Calculations on a neutral Ga vacancy defect (v_Ga) in AlGa6InN8 in F-43m, no. 216 (32-atom cell, from the pure elements) with PBEsol yield a defect formation energy of 7.34 eV.
With PET-MAD-S 1.6 (machine-learned potential), we obtain for a neutral Ge vacancy in TaGe2 in P3112 (27-atom cell, Ge-rich) a defect formation energy of 0.85 eV.
Calculations on a neutral Te vacancy defect (v_Te) in scandium monotelluride in P4/nmm, no. 129 (32-atom cell, Sc-rich) with PBEsol yield a defect formation energy of 0.93 eV.
Calculations on a neutral Se vacancy defect (v_Se) (site 4 of 6) in Hg4SiSe6 in Cc, no. 9 (44-atom cell, from the pure elements) with MACE-MPA-0 (machine-learned potential) yield a defect formation energy of 1.02 eV.
Calculations on a neutral Mn interstitial (Mn_i) in Mn3Rb2S4 in C2/m, no. 12 (36-atom cell, from the pure elements) with r²SCAN (remark: not the ground state; doubtful: it includes the strain energy of another functional's geometry) yield a defect formation energy of 1.39 eV.
With PBEsol, we obtain for a neutral In-on-vanadium antisite (In_V) in indium vanadate in Pnc2, no. 30 (24-atom cell, from the pure elements) a defect formation energy of 6.95 eV.
Calculations on a neutral Pt vacancy defect (v_Pt) (5-fold site) in PdPt3Ca2Si4 in C222, no. 21 (30-atom cell, from the pure elements) with r2SCAN+SOC (remark: doubtful: it includes the strain energy of another functional's geometry) yield a defect formation energy of 3.41 eV.
Calculations on a neutral Se vacancy defect (v_Se) in a sheet of bismuth selenobromide (36-atom cell, from the pure elements) with PBEsol yield a defect formation energy of 1.84 eV.
Calculations on a neutral Au interstitial (Au_i) in AuFr4Cl3 in Cmmm, no. 65 (32-atom cell, from the pure elements) with AM05 (remark: doubtful: it includes the strain energy of another functional's geometry) yield a defect formation energy of 1.49 eV.
Calculations on a neutral Cr-on-Al antisite (Cr_Al) (next to 11 Al and 1 Cr) in Al8Cr in I4/mmm, no. 139 (27-atom cell, Cr-rich) with MACE-MPA-0 (machine-learned potential) yield a defect formation energy of -0.25 eV.
With PET-OMat-S (machine-learned potential), we obtain for a neutral Au vacancy defect (v_Au) in Zn2AuY3 in P4/mmm, no. 123 (24-atom cell, from the pure elements) a defect formation energy of 2.28 eV.
Calculations on a neutral Sc-on-Te antisite (Sc_Te) in RhSc6Te2 in P31m, no. 157 (27-atom cell, from the pure elements) with WC (remark: doubtful: it includes the strain energy of another functional's geometry) yield a defect formation energy of 3.33 eV.
Calculations on a neutral Ca vacancy defect (v_Ca) in Al3Cu7Ca2 in P2/m, no. 10 (24-atom cell, from the pure elements) with MACE-MPA-0 (machine-learned potential) yield a defect formation energy of 2.78 eV.
With HSE06, we obtain for a neutral Ge vacancy defect (v_Ge) (3-fold site) in germanium selenide in Cm, no. 8 (30-atom cell, Ge-rich) (remark: doubtful: it includes the strain energy of another functional's geometry) a defect formation energy of 0.75 eV.
With r²SCAN, we obtain for a neutral Fe-on-P antisite in W2Fe3P in P63/mmc (36-atom cell, from the pure elements) a defect formation energy of 1.12 eV.
With LDA, we obtain for a neutral Al vacancy (next to 1 As and 3 Sb) in InAl3AsSb3 in Amm2 (32-atom cell, from the pure elements) (remark: doubtful: it includes the strain energy of another functional's geometry) a defect formation energy of 3.02 eV.
With LAK, we obtain for a neutral interstitial Ar atom (Ar_i) in Rh5ZrSi in P4/mmm, no. 123 (28-atom cell, from the pure elements) (remark: doubtful: it includes the strain energy of another functional's geometry) a defect formation energy of 8.01 eV.
With MACE-MPA-0+D3(BJ) (machine-learned potential), we obtain for a neutral Te vacancy defect (v_Te) (site 9 of 10) in Zn8CdMgTe10 in P1, no. 1 (40-atom cell, from the pure elements) a defect formation energy of 3.11 eV.
Calculations on a neutral interstitial C atom (C_i) in Bi3Pd4 in I4/mmm, no. 139 (35-atom cell, Pd-rich) with HSE06 (remark: doubtful: it includes the strain energy of another functional's geometry) yield a defect formation energy of 4.46 eV.
Calculations on a neutral Br vacancy defect (v_Br) in Hg2NaKBr6 in R-3, no. 148 (40-atom cell, from the pure elements) with SevenNet-0 (machine-learned potential) yield a defect formation energy of 0.76 eV.
Calculations on a neutral Ga-on-As antisite (Ga_As) (site 2 of 2) in GaIn6P5As2 in Cm, no. 8 (42-atom cell, from the pure elements) with PBEsol (remark: doubtful) yield a defect formation energy of 1.65 eV.
With TPSS, we obtain for a neutral S vacancy defect (v_S) in mercury(I) sulfate in P2/c, no. 13 (28-atom cell, from the pure elements) (remark: doubtful: it includes the strain energy of another functional's geometry) a defect formation energy of 7.66 eV.
With OFR2, we obtain for a neutral Sc-on-Ta antisite (Sc_Ta) in TaHf2ScC4 in P2/m, no. 10 (32-atom cell, from the pure elements) (remark: doubtful: it includes the strain energy of another functional's geometry) a defect formation energy of 1.10 eV.
With r²SCAN, we obtain for a neutral Li-on-La antisite (Li_La) in ReLa2LiO6 in P21/c, no. 14 (40-atom cell, from the pure elements) (remark: doubtful) a defect formation energy of 4.15 eV.